Calculated properties

We ran DFT-r2SCAN on Ti₂Nb₂GaC₃ in P6₃/mmc and found that its volume is 12.4 Å³/atom.

We ran DFT-r2SCAN on ordered Sr₀.₂₅Ca₀.₇₅Rh₂ in R3m and found that its DOS at the Fermi level is 0.78 per eV per atom.

We ran DFT-r2SCAN on IrPtGe₂ in P2₁/m and found that its average atomic basin volume of iridium from Bader analysis is 18.5 Å^3, its average atomic basin volume of platinum from Bader analysis is 19.2 Å^3 and its average atomic basin volume of germanium from Bader analysis is 13.1 Å^3.

We ran DFT-r2SCAN on ZrFeIr₄Zn₂ in P4/mmm and found that its ΔHf is -0.49 eV per atom.

We ran DFT-r2SCAN on Y₂Rh₄IrB₄ in Fmmm and found that its imaginary dielectric function ε2 (interband only) at 3 eV is 11 and its imaginary dielectric function ε2 (interband only) at 5 eV is 8.4.

When NiRhSn4 in I4/mcm is calculated with DFT-r2SCAN, the reflectance at 450 nm is 53 %, the reflectance at 550 nm is 54 %, the reflectance at 633 nm is 55 % and the reflectance at 650 nm is 56 %.

When Ga2Te2ICl in Cm is calculated with r²SCAN+rVV10, the DOS-weighted average of E − E_VBM over occupied Te 5p states is -2.19 eV, the I 5p PDOS per atom integrated over occupied states is 5.2, the DOS-weighted average of E − E_VBM over occupied I 5p states is -1.68 eV, the Cl 3p PDOS per atom integrated over occupied states is 5.4 and the DOS-weighted average of E − E_VBM over occupied Cl 3p states is -2.87 eV.

When Al(SeO₃)₂·2H₂O in P2₁/c is calculated with DFT-HSE06, the largest sphere-integrated O moment magnitude is 0.19 Bohr magnetons.

We ran DFT-r2SCAN on La₂ScAg in Imm2 and found that its reflectance at 450 nm is 62 %, its reflectance at 550 nm is 61 %, its reflectance at 633 nm is 63 % and its reflectance at 650 nm is 63 %.

When HfVGaN in P3̄m1 is calculated with DFT-r2SCAN, the Fermi-level density of states g(EF) in the presence of SOC is 0.32 per eV per atom.

We ran DFT-HSE06 on K₂Pd₃Se₄ in Fddd and found that its theoretical smallest direct band-gap energy Eg,dir is 1.62 eV and its theoretical E_gap with SO coupling is 1.45 eV.

We ran r²SCAN+U on SrCrF₄ in I4/mcm and found that its TC is 4.7 K, its magnetic ordering temperature in the mean-field approximation is 8.0 K, its Curie–Weiss temperature is 8.0 K, its energy span of the magnon dispersion is 2.1 meV, its magnon stiffness constant D is 2.1 meV Å² and its exchange stiffness constant Aex is 0.04 pJ/m.

We ran r²SCAN+rVV10 shifted to the HSE06 gap on SnBSe₃ in P1 and found that its theoretical absorption onset relative to the band gap is 0.41 eV, its threshold energy for direct absorption of 10 per micrometer is 1.83 eV and its maximum theoretical PV efficiency for a 0.5-micrometer-thick absorber (direct absorption only) is 20.3 %.

We ran r²SCAN+rVV10 shifted to the HSE06 gap on C₉H₈O₄ in P1̄ and found that its refractive index at 589 nm for light polarized at 48° to a is 1.64, its principal refractive index at 589 nm (41° from b) is 1.67 and its principal refractive index at 589 nm (axis inclined 47° to c) is 1.80.

When La4FeCl5 in C2/m is calculated with r²SCAN+rVV10, the on-site magnetic moment m_Fe is 1.18 Bohr magnetons.

We ran DFT-r2SCAN on RaPt₂S₄ in P2₁/m and found that its volume is 23.3 Å³/atom.

When PtS₂Cl₂ in C2/m is calculated with r²SCAN+rVV10, the CBM effective mass is 0.99 m₀.

When LaRh₃Sn₂ in P6mm is calculated with DFT-r2SCAN, the Fermi-level density of states g(EF) in the presence of SOC is 0.29 per eV per atom.

When ordered SbTe₀.₅S₂.₅ in Cmcm is calculated with r²SCAN+rVV10, the Sb 5s PDOS per atom integrated over occupied states is 1.9, the DOS-weighted average of E − E_VBM over occupied Sb 5s states is -8.23 eV, the Sb 5p PDOS per atom integrated over occupied states is 2.3, the Te 5s PDOS per atom integrated over occupied states is 1.9, the DOS-weighted average of E − E_VBM over occupied Te 5s states is -11.79 eV and the Te 5p PDOS per atom integrated over occupied states is 3.1.

When Rb₂UCl₅F in Cm is calculated with r²SCAN+U, the electric field gradient (EFG) Vzz at fluorine nuclei is 1.48 ×10²¹ V/m² and the EFG asymmetry (F) is 0.13.

When MgV2Ni9 in P4/mmm is calculated with DFT-r2SCAN, the absolute value of the nuclear quadrupole coupling constant of vanadium is 0.523 MHz and the highest NQR transition frequency for V is 0.112 MHz.

We ran DFT-HSE06 on Tl₃Ce₂MnS₆ in C2/m and found that its theoretical smallest direct band-gap energy Eg,dir is 0.37 eV.

When KLuGeS₄ in P2₁ is calculated with r²SCAN+rVV10, the electron effective mass along [010] is 0.51 m₀, the effective electron mass in the a direction is 2.1 m₀ and the me* (⊥ ab) is 32 m₀.

When CoRh₂Ga₃ in P4/mmm is calculated with DFT-r2SCAN, the ωp is 4.03 eV, the r.m.s. Fermi speed is 5.42 ×10⁵ m/s, the bulk resistivity × electron mean free path is 18.5 ×10⁻¹⁶ Ω m², the minimum plasma energy ħω_p is 3.97 eV, the ωp,max is 4.05 eV and the ρλ product along the best axis is 18.0 ×10⁻¹⁶ Ω m².

When SrY₂Sn₉ in P4/mmm is calculated with DFT-r2SCAN, the real part of the dielectric function at 633 nm is -24 and the imaginary part of the dielectric constant at a wavelength of 633 nm is 22.

When KPO₃ in P2₁/c is calculated with DFT-r2SCAN, the average atomic basin volume of potassium from Bader analysis is 20.3 Å^3, the average atomic basin volume of phosphorus from Bader analysis is 3.0 Å^3 and the average atomic basin volume of oxygen from Bader analysis is 18.2 Å^3.

When CrFeAs₄ in P2/m is calculated with DFT-r2SCAN, the ⟨q_Bader⟩(Cr) is 0.92 e, the ⟨q_Bader⟩(Fe) is 0.40 e and the ⟨q_Bader⟩(As) is -0.33 e.

When CsTlSiSe2S in C2/m is calculated with r²SCAN + SOC, the energy separation of the spin-split valence bands is 0.00 meV, the linear-in-k valence-band spin-splitting parameter is 0.00 eV Å, the SOC-induced conduction-band spin splitting is 0.00 meV and the linear spin-splitting coefficient of the conduction band is 0.00 eV Å.

When BaPtAu₃ in P6₃/mmc is calculated with DFT-r2SCAN, the imaginary dielectric function ε2 (interband only) at 0.5 eV is 24, the imaginary dielectric function ε2 (interband only) at 0.75 eV is 9.2, the imaginary dielectric function ε2 (interband only) at 1 eV is 10, the imaginary dielectric function ε2 (interband only) at 1.25 eV is 16, the imaginary dielectric function ε2 (interband only) at 1.5 eV is 20 and the imaginary dielectric function ε2 (interband only) at 2 eV is 16.

We ran r²SCAN+rVV10 on BaPdBiSb in Cmcm and found that its perceptual lightness L* is 72, its CIELAB a* is 6, its CIELAB b* (+ yellow, − blue) is 6 and its CIE 1976 a,b chroma is 9.

We ran r²SCAN+U on CaLaFeTaO₆ in Pc and found that its energy separation to the next valence band of the same spin is 0.00 eV.

We ran DFT-r2SCAN on Ti₄Ir₇Sn₆ in Im3̄m and found that its Ti 3d projected DOS at the Fermi level (states/eV per Ti atom) is 1.03, its Ir 5d projected DOS at the Fermi level (states/eV per Ir atom) is 0.20, its Sn 5s projected DOS at the Fermi level (states/eV per Sn atom) is 0.009 and its Sn 5p projected DOS at the Fermi level (states/eV per Sn atom) is 0.055.